DFT results

With HSE06, we obtain for cubic gadolinium(III) oxide a calculated band gap of 5.15 eV. When it is measured, the band gap is 5.3 eV (approximate).